DFT results

LDA predicts that the (010) surface of NiSn2 (Pnma) (4.0 Å film) (remark: doubtful: it includes the strain energy of another functional's geometry) has a specific surface energy of 1.04 J/m².
LDA gives a neutral In vacancy (site 1 of 2) in Ni6In2SnSb (Pmm2) (30-atom cell, from the pure elements) (remark: doubtful: it includes the strain energy of another functional's geometry) an E_f of 3.33 eV.
rMS-RPBEl gives a tetragonal NiPTa4(101) slab (P4/mcc) (d_slab = 7.6 Å) (remark: doubtful: it includes the strain energy of another functional's geometry) a specific surface energy of 2.58 J/m².
r2SCAN predicts that huntite-type Al3B4O12Yb has a lattice parameter a of 9.258 Å and a unit-cell parameter c of 7.171 Å. Experimentally, it has a = 9.251, c = 7.189 Å (single crystal, X-ray diffraction).
r2SCAN gives a neutral vacant nitrogen site (site 8 of 8) in monoclinic Al2Ga3In3N8 (Pm) (32-site supercell) (remark: doubtful) a net spin magnetization integrated over the cell of 0.250 μB and a largest local spin magnetic moment μ_spin of 0.019 μB.
r²SCAN+rVV10 gives a neutral O vacancy in RaMnTeO6 (P312) (27-atom cell) a net spin magnetization integrated over the cell of 9 μB.
HSE06 predicts that a substitutional tellurium impurity at the copper site in chalcopyrite copper gallium sulfide (1 of 8 replaced) has a ΔE_sub of 3.65 eV.
r²SCAN+rVV10 predicts that a neutral aluminum antisite on the cobalt site (site 1 of 3) in triclinic Al7Co5Ni2 (P-1) (28-site supercell) has a density of states within about 0.4 eV of the Fermi energy of 0.310 states/eV per atom, a spin polarisation in the vicinity of the Fermi level of 18.87 %, a net spin magnetization integrated over the cell of 6.317 μB and a largest local spin magnetic moment μ_spin of 0.889 μB.
PBEsol predicts that orthorhombic Mo6Ti (Fmmm) has a mean atomic volume of 15.3 Å³ per atom.
HSE06 gives Hf3ZrMo4Si4 (Pm) a theoretical band gap E_g of 0.00 eV.
r2SCAN gives tetragonal BaFGaSb (P4/nmm) a mean atomic volume of 24.9 Å³ per atom.
r2SCAN gives neutral hydrogen at an interstitial site in triclinic LaRhZn11 (P-1) (26-site supercell) a maximum host-atom displacement of 0.126 Å.